crystal	symmetry	functional	remark	result
Ti6IrAl	Amm2	r2SCAN meta-GGA	-	E_form -0.39 eV/atom
C6H4ClCu2N5	Cc	r2SCAN+rVV10	-	energy separation between the two highest valence bands 0.00 eV
Zr4MnNiP2	Pm	r2SCAN meta-GGA	-	E_form -0.95 eV/atom
C10H7NS	P-1	r2SCAN+rVV10	-	n-type DOS effective mass 5.5 m_0; effective DOS Nc (T = 300 K) 3.2e+20 cm⁻³; energy separation between the two lowest conduction bands 0.03 eV; hole effective mass mh* 6.5 m_0; mh* (DOS) 7.2 m_0; effective density of states in the valence band at 300 K 4.8e+20 cm⁻³
Cs2U3O8(TeO3)2	P-1	r2SCAN meta-GGA	-	me* 41.00 m_0
MgRh3In2	P-3m1	r2SCAN meta-GGA	-	Re(ε) at 633 nm -0.46; imaginary permittivity ε″ at 633 nm 20
LaSbO3	P21/m	r2SCAN+rVV10 shifted to the HSE06 gap	-	refractive index approximately perpendicular to (001) at a wavelength of 589 nm 2.24; n(589 nm) at 4° from the a axis 2.42; b-axis refractive index at 589 nm 2.68
monoclinic cerium tantalate	P21/c	HSE06 hybrid DFT	-	computed smallest direct gap 2.75 eV
BaPdIO6	C2	r2SCAN meta-GGA	-	effective electron mass at 3° to the a* axis 1.9 m_0; electron effective mass along the b axis 3.3 m_0; electron effective mass at 3° from the c axis 20 m_0
Ca3InGa3	C2/m	r2SCAN meta-GGA	-	CIE 1976 lightness 78; a* 0.00; b* 1; C*ab 1
KLiCrCl6	C2	r2SCAN+U+rVV10	-	n-type DOS effective mass 6.0 m_0; effective DOS Nc (T = 300 K) 3.7e+20 cm⁻³; separation between the lowest conduction band and the next one of the same spin 2.28 eV; absolute energy difference between the majority- and minority-spin conduction band edges 2.68 eV; hole effective mass mh* 6.7 m_0; mh* (DOS) 5.0 m_0
RbK2DyV2O8	P-3m1	r2SCAN meta-GGA	4f levels left out	computed VBM–CBM gap 3.80 eV